Calculated properties

Pb3BeSSe3 (Cm) by HSE06 hybrid DFT => mean distance between the beryllium site and the 6 closest atoms 2.712 Å